{"formula": "La4Ba3O9", "sg": "R-3", "xc": "rVV10", "remark": "doubtful: it includes the strain energy of another functional's geometry", "E_form [eV/atom]": -3.26}
{"formula": "RuMo5", "sg": "P4/mmm", "xc": "HSE06 hybrid DFT", "remark": "doubtful: it includes the strain energy of another functional's geometry", "E_form [eV/atom]": 0.13}
{"formula": "Sb2O2Se", "sg": "P21/m", "xc": "rVV10", "E_form [eV/atom]": -0.91}
{"formula": "Rb2NaLiSe2", "sg": "P-4m2", "xc": "DFT-LDA", "E_form [eV/atom]": -1.17}